formula & case & theory & remark & result \\
\hline
non-crystalline In-Ga oxide of metal composition In:Ga = 1:2 & Ga atom (with a share of the trapped electrons; neighbours O at 1.90, 1.90 and 1.91 Å; nearest metal Ga at 2.39 Å; 2.25 Å from the defect) at an O vacancy holding one H (charge -1; as H on metal; the missing O was bonded to 3 Ga; nearest metals Ga at 1.9 Å, Ga at 2.2 Å, Ga at 2.5 Å, Ga at 2.5 Å and Ga at 2.9 Å) & r²SCAN & such values missed their lab check; a learned potential made the glass; metals trap two of the electrons, and in HSE06 such forms are almost never as stable as charge +1; includes a lasting rearrangement of the glass & quadrupole coupling C_Q of ⁷¹Ga -20.7 MHz; field-gradient asymmetry η 0.33 \\
near-interface Ge dangling bond backed by three Ge, HfO2 on Ge(001) & 0.6 Å into the Ge from interface 1, the upper (001) face of Ge against HfO2, total charge 0, reaction: among the atoms of Ge• + HF, a step that breaks O-Hf, O-Hf, O-Hf, O-Hf, Hf-O and O-H and forms O-Hf and O-H & r²SCAN & one path at one site in one model; a more direct path may be much lower; only H's modes are counted, with one too many at the saddle; not checked against measurements & zero-point correction to the forward barrier (with hydrogen) -0.036 eV; zero-point correction to the forward barrier (with deuterium) -0.025 eV; zero-point correction to the reverse barrier (with hydrogen) -0.008 eV; zero-point correction to the reverse barrier (with deuterium) -0.005 eV; zero-point correction to the reaction energy (with hydrogen) -0.028 eV; zero-point correction to the reaction energy (with deuterium) -0.020 eV \\
a-HfO2 with each replaced O exchanged for 2 F, 5.0 per nm², starting from the bare surface & recoil ejection of HfF5 from the surface, kick along the outward normal to the group HfF5 as a whole with ligands that it shared with its neighbours, which has 1 Hf-F and 4 F-Hf bonds to the surface and whose Hf lies 1.87 Å below the highest atom, 1.19 nm² cell at 0 K & r²SCAN molecular dynamics & not checked against measurements; a learned potential made the glass & outward kinetic energy left to the HfF5 once it has escaped (estimated after a recoil of 13.77 eV) 0.97 eV; outward kinetic energy left to the HfF5 once it has escaped (estimated after a recoil of 18.52 eV) 5.35 eV \\
reaction SiH3N(CH3)2* → N(CH3)2* + SiH3* on Si-terminated MnP-type RhSi(011) (axes b < a < c) precovered with 3.8 PF3 per nm² & 1.58 nm² cell & harmonic transition-state theory on optB88-vdW//rev-vdW-DF2 & the same calculation in rev-vdW-DF2 missed its lab check on clean surfaces' barriers; the layer rearranges into a higher form than its reference, and a lower one may exist; an adsorbed state may be short-lived; it may split as it lands; the barrier may be far too high, as the path may not begin at the reactant's lowest pose; only an estimate, as no saddle converged; may be too fast, as any rise to the separated fragments isn't counted & log10 of the forward rate constant in s⁻¹ (200 °C) 8.9; log10 of the forward rate constant in s⁻¹ (300 °C) 9.6; log10 of the forward rate constant in s⁻¹ (400 °C) 10.1 \\
the reaction Ni(CH2CHCH2)(Cp)* → Ni(CH2CHCH)(Cp)* + H* on Ni/Si-terminated NiSi(111) precovered with 2.6 N(CH3)2 per nm² & 1.16 nm² cell & RPBE//rev-vdW-DF2 & the layer rearranges into a higher form than its reference, and a lower one may exist; the barrier may be too low, as DFT didn't follow the whole path; any barrier to entering the layer is left out & energy of the transition state relative to the gas-phase reactant 2.12 eV \\
initially pristine α-Al2O3(1-102) after substitution of 2 Cl for each of 1.6 O atoms per nm² & removal of one surface atom as AlCl3(g), 1.22 nm² cell & r²SCAN+rVV10 & not checked against measurements; a rebuilt layer, which a real surface needn't reach; an upper bound & removal energy (at the easiest site found, with any ligands taken from the surface) 4.48 eV \\
cyclo[CH(SiH3)CHCHCHCH] on the Si-terminated (021) surface of ZrSi2 (c < a < b setting) & - & rev-vdW-DF2 & - & shortest bond from adsorbate C to surface Si 1.99 Å; Si-H bond length within the adsorbate 1.49 Å; Si-C bond length within the adsorbate 1.90 Å; longest C-C bond length within the adsorbate 1.56 Å \\
amorphous Ga2O3 & O atom (bonded to 3 Ga; 2.76 Å from the defect) at an O vacancy holding one H (charge -1; as H on metal; the missing O was bonded to 3 Ga; nearest metals Ga at 1.9 Å, Ga at 1.9 Å, Ga at 2.0 Å, Ga at 2.6 Å and Ga at 3.2 Å) & r²SCAN & not checked against measurements; a learned potential made the glass; metals trap two of the electrons; without the cell's charged background, about 0.2 eV higher per unit of positive charge; with the core hole its sign may differ & initial-state O 1s binding-energy shift (relative to its element's mean in the defect-free film) -0.02 eV; initial-state O 1s binding-energy shift (relative to the same atom without the defect) 0.10 eV \\